Compound  Symmetry  Theory  Result
C₂₆H₂₀B₂Cl₂N₄O₄  No. 2  r²SCAN + SOC  hole-band spin splitting 0.00 meV; spin-splitting parameter α of the valence band 0.00 eV Å; spin splitting of the conduction band 0.00 meV; k-linear conduction-band spin-splitting coefficient 0.00 eV Å
La6OsCl10  P-1  r²SCAN + SOC  hole-band spin splitting 0.00 meV; spin-splitting parameter α of the valence band 0.00 eV Å; spin splitting of the conduction band 0.00 meV; k-linear conduction-band spin-splitting coefficient 0.00 eV Å
C₁₇H₁₃F₄NO  No. 2  r²SCAN + SOC  hole-band spin splitting 0.00 meV; spin-splitting parameter α of the valence band 0.00 eV Å; spin splitting of the conduction band 0.00 meV; k-linear conduction-band spin-splitting coefficient 0.00 eV Å
Zn2GaO2N  Cmc21  r²SCAN + SOC  hole-band spin splitting 1 meV; spin-splitting parameter α of the valence band 0.09 eV Å; spin splitting of the conduction band 0.00 meV
Cs₂CdSnCl₆  No. 225  r²SCAN + SOC  hole-band spin splitting 0.00 meV; spin-splitting parameter α of the valence band 0.00 eV Å; spin splitting of the conduction band 0.00 meV; k-linear conduction-band spin-splitting coefficient 0.00 eV Å
AsOF  No. 14  r²SCAN + SOC  hole-band spin splitting 0.00 meV; spin-splitting parameter α of the valence band 0.00 eV Å; spin splitting of the conduction band 0.00 meV; k-linear conduction-band spin-splitting coefficient 0.00 eV Å
Na₂CdSi₂S₆  No. 9  r²SCAN + SOC  hole-band spin splitting 4 meV; spin-splitting parameter α of the valence band 0.06 eV Å; spin splitting of the conduction band 0.00 meV
zirconia (ZrO₂)  No. 62  r²SCAN + SOC  hole-band spin splitting 0.00 meV; spin-splitting parameter α of the valence band 0.00 eV Å; spin splitting of the conduction band 0.00 meV; k-linear conduction-band spin-splitting coefficient 0.00 eV Å
C₆H₂N₂S₂  No. 2  r²SCAN + SOC  hole-band spin splitting 0.00 meV; spin-splitting parameter α of the valence band 0.00 eV Å; spin splitting of the conduction band 0.00 meV; k-linear conduction-band spin-splitting coefficient 0.00 eV Å
N2H9InP2O8  Fdd2  r²SCAN + SOC  hole-band spin splitting 0.00 meV; spin splitting of the conduction band 0.00 meV
Tl₆WO₁₂  No. 148  r²SCAN + SOC  hole-band spin splitting 0.00 meV; spin-splitting parameter α of the valence band 0.00 eV Å; spin splitting of the conduction band 0.00 meV; k-linear conduction-band spin-splitting coefficient 0.00 eV Å
Ag₂Cd(CO₃)₂  No. 148  r²SCAN + SOC  hole-band spin splitting 0.00 meV; spin-splitting parameter α of the valence band 0.00 eV Å; spin splitting of the conduction band 0.00 meV; k-linear conduction-band spin-splitting coefficient 0.00 eV Å
C₄H₁₈Cl₆Hg₃N₂O₂S₂  No. 2  r²SCAN + SOC  hole-band spin splitting 0.00 meV; spin-splitting parameter α of the valence band 0.00 eV Å; spin splitting of the conduction band 0.00 meV; k-linear conduction-band spin-splitting coefficient 0.00 eV Å
NaLiF₂  No. 166  r²SCAN + SOC  hole-band spin splitting 0.00 meV; spin-splitting parameter α of the valence band 0.00 eV Å; spin splitting of the conduction band 0.00 meV; k-linear conduction-band spin-splitting coefficient 0.00 eV Å
potassium tetrachlorostannate(II) (K₂SnCl₄)  No. 65  r²SCAN + SOC  hole-band spin splitting 0.00 meV; spin-splitting parameter α of the valence band 0.00 eV Å; spin splitting of the conduction band 0.00 meV; k-linear conduction-band spin-splitting coefficient 0.00 eV Å
Sr₂HgO₂Br₂  No. 12  r²SCAN + SOC  hole-band spin splitting 0.00 meV; spin-splitting parameter α of the valence band 0.00 eV Å; spin splitting of the conduction band 0.00 meV; k-linear conduction-band spin-splitting coefficient 0.00 eV Å
Sc(NO₃)₃  No. 14  r²SCAN + SOC  hole-band spin splitting 0.00 meV; spin-splitting parameter α of the valence band 0.00 eV Å; spin splitting of the conduction band 0.00 meV; k-linear conduction-band spin-splitting coefficient 0.00 eV Å
RaSrMgP₂  No. 36  r²SCAN + SOC  hole-band spin splitting 16 meV; spin-splitting parameter α of the valence band 0.32 eV Å; spin splitting of the conduction band 0.00 meV
RbP₂IO₈  No. 12  r²SCAN + SOC  hole-band spin splitting 0.00 meV; spin-splitting parameter α of the valence band 0.00 eV Å; spin splitting of the conduction band 0.00 meV; k-linear conduction-band spin-splitting coefficient 0.00 eV Å
In₂GaI₃  No. 71  r²SCAN + SOC  hole-band spin splitting 0.00 meV; spin-splitting parameter α of the valence band 0.00 eV Å; spin splitting of the conduction band 0.00 meV; k-linear conduction-band spin-splitting coefficient 0.00 eV Å
Ca2MgSn3Te6  C2/m  r²SCAN + SOC  hole-band spin splitting 0.00 meV; spin-splitting parameter α of the valence band 0.00 eV Å; spin splitting of the conduction band 0.00 meV; k-linear conduction-band spin-splitting coefficient 0.00 eV Å
Cs3PdCl7  P4/mbm  r²SCAN + SOC  hole-band spin splitting 0.00 meV; spin-splitting parameter α of the valence band 0.00 eV Å; spin splitting of the conduction band 0.00 meV; k-linear conduction-band spin-splitting coefficient 0.00 eV Å
C₂₆H₃₆B₁₀O₈  No. 2  r²SCAN + SOC  hole-band spin splitting 0.00 meV; spin-splitting parameter α of the valence band 0.00 eV Å; spin splitting of the conduction band 0.00 meV; k-linear conduction-band spin-splitting coefficient 0.00 eV Å
LaBeTiN3  P21/m  r²SCAN + SOC  hole-band spin splitting 0.00 meV; spin-splitting parameter α of the valence band 0.00 eV Å; spin splitting of the conduction band 0.00 meV; k-linear conduction-band spin-splitting coefficient 0.00 eV Å
Sr₄SBr₆  No. 137  r²SCAN + SOC  hole-band spin splitting 0.00 meV; spin-splitting parameter α of the valence band 0.00 eV Å; spin splitting of the conduction band 0.00 meV; k-linear conduction-band spin-splitting coefficient 0.00 eV Å
RbTaB2O6  Pmn21  r²SCAN + SOC  hole-band spin splitting 0.00 meV; spin-splitting parameter α of the valence band 0.07 eV Å; spin splitting of the conduction band 40 meV; k-linear conduction-band spin-splitting coefficient 0.29 eV Å
Al₅As₃S₃  No. 25  r²SCAN + SOC  hole-band spin splitting 0.00 meV; spin-splitting parameter α of the valence band 0.15 eV Å; spin splitting of the conduction band 0.00 meV
YAsSe4  P-1  r²SCAN + SOC  hole-band spin splitting 0.00 meV; spin-splitting parameter α of the valence band 0.00 eV Å; spin splitting of the conduction band 0.00 meV; k-linear conduction-band spin-splitting coefficient 0.00 eV Å
SrPb₂S₃  No. 71  r²SCAN + SOC  hole-band spin splitting 0.00 meV; spin-splitting parameter α of the valence band 0.00 eV Å; spin splitting of the conduction band 0.00 meV; k-linear conduction-band spin-splitting coefficient 0.00 eV Å
Li₂GeSe₃  No. 9  r²SCAN + SOC  hole-band spin splitting 2 meV; spin splitting of the conduction band 6 meV; k-linear conduction-band spin-splitting coefficient 0.14 eV Å
K₂BaS₁₂O₁₂  No. 13  r²SCAN + SOC  hole-band spin splitting 0.00 meV; spin-splitting parameter α of the valence band 0.00 eV Å; spin splitting of the conduction band 0.00 meV; k-linear conduction-band spin-splitting coefficient 0.00 eV Å
Y₃TeI₇  No. 156  r²SCAN + SOC  hole-band spin splitting 24 meV; spin-splitting parameter α of the valence band 0.31 eV Å; spin splitting of the conduction band 0.00 meV